DFT-r2SCAN gives Brᵢ migration in WC (P6̄m2) (resting configuration: Br on an C site, C pushed out, highest-energy saddle for in-plane (001) diffusion, Br bonded to 3 C and 6 W, C atoms shifted from lattice positions) a QTAIM atomic charge q(Br) of -0.66 e and a bromine atomic volume V from Bader partitioning of 13.2 Å³. DFT-r2SCAN predicts that Brᵢ migration in Ti₅Si₃ (P6₃/mcm) (highest TS for 3D diffusion, Br coordination: 2 Si + 6 Ti, off-lattice host Si) has a QTAIM atomic charge q(Br) of -1.07 e and a bromine atomic volume V from Bader partitioning of 18.2 Å³. r2SCAN on r2SCAN+rVV10 geometries gives a Br atom (in Br3Si; bonded to Si) of reacted SiBr4 (split into Br3Si (on Hf and O) and Br (on Hf)) on hydroxylated monoclinic HfO₂(1̄11) surface (2.3 terminal OH/nm², 2.3 bridging OH/nm²) (coverage 0.76 × 10¹⁴ cm⁻²) (remark: other products may be lower) a Q_Bader of Br (ground state) of -0.66 e, an atoms-in-molecules (AIM) charge on Br with the core vacancy present and its charge counted of 0.07 e and a number of electrons gained by the adsorbate on core-hole formation from Bader analysis, which overestimates the charge transfer of 0.17. r2SCAN on r2SCAN+rVV10 geometries gives a Br atom (bonded to Hf, and to Ti of the surface; one of 4 alike) of intact adsorbed HfBr4 on hydroxylated (001) surface of anatase TiO₂ with 4.7 terminal OH groups per nm² (coverage 0.78 × 10¹⁴ cm⁻²) (remark: the real surface's full reconstruction is left out) a Q_Bader of Br (ground state) of -0.59 e, an atoms-in-molecules (AIM) charge on Br with the core vacancy present and its charge counted of 0.07 e, a number of electrons gained by the adsorbate on core-hole formation from Bader analysis, which overestimates the charge transfer of 0.30 and a highest minus lowest initial-state Br 3d5/2 core-level shift (CLS) among like atoms of 0.22 eV.